compound	symmetry	system	method	remark	result
CuAl₂ (copper dialuminide)	I4/mcm	vacancy-assisted lanthanum migration, substitutional on the Al site, paired with an Al vacancy, chemical potentials limited by the elemental phases or spontaneous vacancy formation, competing compounds neglected	DFT (r2SCAN)	this method missed its lab check; an upper bound; diffusion in real samples may be far faster	activation energy of diffusion with equilibrium vacancies, Cu-rich 1.69 eV; activation energy of diffusion with equilibrium vacancies, Al-rich 1.93 eV
Ru₂Al₃	I4/mmm	vacancy-assisted niobium migration, substitutional on the Al site, paired with an Al vacancy, chemical potentials limited by the elemental phases or spontaneous vacancy formation, competing compounds neglected	DFT (r2SCAN)	this method missed its lab check; a lower, disordered structure isn't counted; an upper bound; diffusion in real samples may be far faster	activation energy of diffusion with equilibrium vacancies, Ru-rich 3.28 eV; activation energy of diffusion with equilibrium vacancies, Al-rich 4.55 eV
Mo₃Al	Pm3̄n	vacancy-assisted lithium migration, substitutional on the Mo site, paired with a Mo vacancy, chemical potentials limited by the elemental phases or spontaneous vacancy formation, competing compounds neglected	PBEsol on r2SCAN geometries	the same calculation in r2SCAN missed its lab check; an upper bound; diffusion in real samples may be far faster	activation energy of diffusion with equilibrium vacancies, Mo-rich 5.99 eV; activation energy of diffusion with equilibrium vacancies, Al-rich 5.68 eV
Ti₅Si₃ (pentatitanium trisilicide)	P6₃/mcm	vacancy-assisted iron migration, substitutional on the Ti site, paired with a Ti vacancy, chemical potentials limited by the elemental phases or spontaneous vacancy formation, competing compounds neglected	optB86b-vdW on r2SCAN geometries	the same calculation in r2SCAN missed its lab check; a lower path may be missing; diffusion in real samples may be far faster	activation energy of diffusion with equilibrium vacancies, Ti-rich 5.41 eV; activation energy of diffusion with equilibrium vacancies, Si-rich 4.17 eV